First-principles data

| Formula | Symmetry | Case | Method | Remark | Result | expt. |
|---|---|---|---|---|---|---|
| As₂O₃ | - | atomically thin sheet | HSE12 | - | conduction band minimum below the vacuum level 1.59 eV | - |
| AlB₂N₃ | Pm, No. 6 | neutral missing B atom (v_B) (site 1 of 4), 48-atom host supercell | DSH | doubtful | calculated largest energy gap near the Fermi level 3.066 eV | - |
| Pt₉AuCu₂ | P4/mmm, No. 123 | neutral missing Au atom (v_Au), 48-atom host supercell | r²SCAN | - | average nearest-neighbor outward relaxation at the defect site -0.081 Å; largest host-atom relaxation distance 0.102 Å | - |
| MoSi₃C₄(010) | Cm, No. 8 | 6.1 Å thick film | r²SCAN | - | workfunction 4.55 eV | - |
| Ga6Al2P3As5 | Pm | neutral As vacancy (site 1 of 5), 32-atom cell, from the pure elements | vdW-DF-cx | doubtful: it includes the strain energy of another functional's geometry | formation energy 2.74 eV | - |
| SrLiAgO₂ | P4̄m2, No. 115 | - | SevenNet-0 (machine-learned potential) | - | volume per atom 15.8 Å3/atom | - |
| ZnO(001) | Pnma, No. 62 | 5.2 Å thick film | HSEsol | - | ionization energy 6.32 eV | ZnO (P63mc): ionisation energy 8 eV (approximate) |
| MnGe₂(101) | I4/mcm, No. 140 | 13.2 Å thick film | HSE | - | density of states N(E) averaged over approximately EF ± 0.2 eV 0.319 states/eV per atom; spin polarization around the Fermi energy -23.82 %; maximum local spin moment 3.880 μ_B | - |
| WPd₁₂Sn₃ | P4/mmm, No. 123 | neutral missing Pd atom (v_Pd) (site 3 of 5), 32 atoms per supercell, pure elements as reference | MACE-MPA-0 (machine-learned potential) | - | formation energy 1.19 eV | - |
| BaScAuS₃(010) | P2₁/m, No. 11 | 7.8 Å thick film | HSE | - | average nearest-neighbor distance 2.466 Å; film thickness t from the outermost nuclear positions 6.804 Å; shortest interatomic distance 2.312 Å | - |
| NaBa₄B₃N₆ | Im3̄m, No. 229 | neutral N interstitial (Nᵢ), 28-atom host supercell | r²SCAN | - | largest host-atom relaxation distance 0.415 Å | - |
| RbSnInCl₆ | P312, No. 149 | - | GGA-PBEsol | - | G_Hill 3.67 GPa; Young's modulus (Voigt–Reuss–Hill average) 10.08 GPa; C11 24.95 GPa; C12 19.58 GPa; C13 9.61 GPa | - |
| BeCdZnTe₃(112̄0) | P3m1, No. 156 | 4.3 Å thick film | HSE12 | - | calculated band gap Eg 3.52 eV | - |
| Ba₃In₄Ge₂(010) | C2/m, No. 12 | 7.1 Å thick film | HISS | - | workfunction 3.06 eV | - |
| CoPd2 | C2/m | (100) surface, 9.7 Å film | GGA-PBEsol | - | density of states N(E) averaged over approximately EF ± 0.2 eV 1.010 states/eV per atom; spin polarization around the Fermi energy -66.67 %; maximum local spin moment 2.100 μ_B | - |
| Ti₅C₄O | Immm, No. 71 | - | GGA-PBEsol | - | volume per atom 9.8 Å3/atom | - |